Calculated properties

With harmonic transition-state theory on r2SCAN+rVV10//rev-vdW-DF2, we obtain for the reaction HCOOH* → HCO* + OH* on Rh(111) precovered with 1.3 (Cp) per nm² (1.57 nm² cell) (remark: the same calculation in rev-vdW-DF2 missed its lab check on clean surfaces' barriers; any barrier to entering the layer is left out; the slab's lower magnetic state isn't used) a log10(reaction probability per collision from the gas) at 300 °C, site blocking by the layer ignored of 0.0. With harmonic transition-state theory on rev-vdW-DF2, we obtain for CH3CH(CH3)OH* → CH3CH(CH2)OH* + H* on Mo(110) already carrying 10.7 × 10¹⁴ O adatoms/cm² (1.12 nm² cell) (remark: this method missed its lab check on clean surfaces' barriers; the layer has a lower arrangement that the search missed; the barrier may be too high, as the path starts above the reactants' lowest state; any barrier to entering the layer is left out; may be too fast, as any rise to the separated fragments isn't counted) a log10(reaction probability per collision from the gas) at 300 °C, site blocking by the layer ignored of -5.6. With harmonic transition-state theory on optB88-vdW//rev-vdW-DF2, we obtain for the reaction HCOOH* → HCO* + OH* on Ru(0001) precovered with 5.9 O per nm² (1.02 nm² cell) (remark: the same calculation in rev-vdW-DF2 missed its lab check on clean surfaces' barriers; the barrier may be too high, as the path starts above the reactants' lowest state; any barrier to entering the layer is left out) a log10(reaction probability per collision from the gas) at 300 °C, site blocking by the layer ignored of -3.0.